DFT results

Task: estimate the ωB97M-V//r²SCAN+rVV10 result for the reaction O-H* + In(acac)3 → O-In(acac)2* + Hacac (first ligand exchange) on OH-terminated β-Ga$_2$O$_3$(010) with 5.8 terminal OH/nm² plus 5.8 bridging OH/nm² (A = 1.37 nm² per surface cell) (remark: not checked against measurements; a bond of the adsorbed molecule has already changed).
Answer: adsorption energy of the reactant before it reacts (negative values mean binding) -2.48 eV

Task: estimate the HSE06-D3(BJ)//r²SCAN+rVV10 result for the reaction O-H* + Si2Cl6 → O-Si(SiCl3)Cl2* + HCl (first ligand exchange; SiCl3 = trichlorosilyl) on hydroxylated rutile-phase SnO$_2$(110) bearing 4.7 terminal and 4.7 bridging OH groups per nm² (A = 1.29 nm² per surface cell) (remark: not checked against measurements; sensitive to the slab's thickness).
Answer: adsorption energy of the reactant before it reacts (negative values mean binding) -0.64 eV, E(separated products) − E(separated reactants) -0.73 eV, reaction energy ΔE, separated reactants → separated products, at the most favorable site found -0.83 eV, reaction energy from separated reactants to adsorbed products, before desorption -0.90 eV and E$_{des}$ (product) 0.17 eV

Q: What does RPBE//r²SCAN+rVV10 give for the etch step *In + *PH2 + HF(g) → *In-F + PH3(g) (HF turning PH2 into PH3; once the site has reacted with 2 HF) on (110) face of InP with no preadsorbed species (simulation cell of 1.47 nm²) (remark: not checked against measurements)?
A: The ΔE$_{ads}$ prior to reaction (< 0 when bound) is -0.42 eV, the net energy change from isolated reactants to isolated products is 0.17 eV and the reaction energy from separated reactants to adsorbed products is -0.40 eV.

Q: What does HSE06-D3(BJ)//r²SCAN+rVV10 give for the etch step (*N)SiF3 + H2O(g) → *NH + SiF3(OH)(g) (H2O breaking the last Si-N back bond; once the site has reacted with 2 HF) on a-Si$_3$N$_4$ surface at coverages of 4.3 nm⁻² for NH$_2$ and 4.3 nm⁻² for NH (Si center with bond distances of 1.57, 1.58 and 1.59 Å to F and 1.68 Å to N before reaction, 1.68 Å bond cleaved, 1.16 nm² simulation cell) (remark: not checked against measurements; one patch of a glass that a learned potential made; one site of one small amorphous model; the reference surface relaxed to a lower form; the surface is metastable, as it has a lower form)?
A: The ΔE$_{ads}$ prior to reaction (< 0 when bound) is -0.62 eV.

Q: What does RPBE//r²SCAN+rVV10 give for the etch step (*Si)(*SiH)2SiI + HI(g) → (*SiH)2SiI2 + *SiH (HI breaking the Si-Si back bond) on Si(110), with one H on each top Si atom (1.25 nm² cell) (remark: not checked against measurements)?
A: The ΔE$_{ads}$ prior to reaction (< 0 when bound) is 0.08 eV and the reaction energy ΔE$_r$ (product relative to isolated reactants) is 0.13 eV.

Task: estimate the HSE06-D3(BJ)//r²SCAN+rVV10 result for the reaction OH* + MeSO3H → O3SMe* + H2O (surface group's replacement) on hydroxylated TiO$_2$ (anatase) (001), 4.7 terminal OH/nm^2 (A = 1.28 nm² per surface cell) (remark: not checked against measurements).
Answer: adsorption energy of the reactant before it reacts (negative values mean binding) -1.11 eV, E(separated products) − E(separated reactants) -0.54 eV, reaction energy from separated reactants to adsorbed products, before desorption -1.21 eV and E$_{des}$ (product) 0.68 eV

Q: What does ωB97M-V//r²SCAN+rVV10 give for the reaction AlCH3(g) + H* → AlH(CH3)* (insertion in a surface bond) at a surface N atom on GaN(000$\bar{1}$) with adsorbed H (0.75 ML H coverage, 1.05 nm² surface cell) (remark: not checked against measurements)?
A: The adsorption energy of the reactant before it reacts (negative values mean binding) is -1.61 eV and the ΔE$_{rxn}$ from the separated reactants to the product is -2.77 eV.

Q: What does r²SCAN+rVV10 give for the reaction O-H* + Mn(iPr-amd)2 → O-Mn(iPr-amd)* + HiPr-amd (first ligand exchange; iPr-amd = N,N'-diisopropylacetamidinato) on silanol-terminated SiO$_2$(101) in the α-cristobalite structure, α$_{OH}$ = 4.9 OH/nm² (single silanols only) (A = 1.63 nm² per surface cell) (remark: not checked against measurements)?
A: The adsorption energy of the reactant before it reacts (negative values mean binding) is -1.26 eV.

Task: estimate the RPBE//r²SCAN+rVV10 result for the etch step *InCl + HCl(g) → *InCl-Cl + H (on 1 As) (HCl splitting its H-Cl bond; once the site has reacted with 1 HCl) on (110) face of In$_{0.5}$Ga$_{0.5}$As with no preadsorbed species (simulation cell of 1.46 nm²) (remark: not checked against measurements; the alloy is an ordered stand-in).
Answer: ΔE$_{ads}$ prior to reaction (< 0 when bound) -0.09 eV

Q: What does rev-vdW-DF2//r²SCAN+rVV10 give for the etch step Br2(g) → Br (on a further Ge) + Br (on the site's own Ge), with the surface's Ge-Ge and Ge-Ge parted, and Ge-H formed (the first reaction of Br2 near the Ge-Ge chain bond of (*Ge)(*GeH)2GeH) on hydrogen-terminated germanium (110) with one Ge-H bond per top-layer atom (simulation cell of 1.36 nm²) (remark: not checked against measurements)?
A: The ΔE$_{ads}$ prior to reaction (< 0 when bound) is -0.41 eV and the reaction energy ΔE$_r$ (product relative to isolated reactants) is -0.92 eV.

Task: estimate the rev-vdW-DF2//r²SCAN+rVV10 result for the ligand transfer F* + HBr → Br* + HF, which hands Br to a top Al atom (originally bonded to 5 F) on α-AlF$_3$(01$\bar{1}$2), 5c site (surface area of 1.92 nm² per cell) (remark: not checked against measurements).
Answer: ΔE$_{ads}$ before reaction (negative if bound) -0.85 eV

Task: estimate the rev-vdW-DF2//r²SCAN+rVV10 result for the reaction H2O → OH* + H* (dissociative adsorption) on GaAs(110) surface without adsorbates (A = 1.35 nm² per surface cell) (remark: not checked against measurements).
Answer: adsorption energy of the reactant before it reacts (negative values mean binding) -0.80 eV, ΔE$_{rxn}$ from the separated reactants to the product 0.08 eV and energy change from the separated reactants to the product, at the best site located -0.35 eV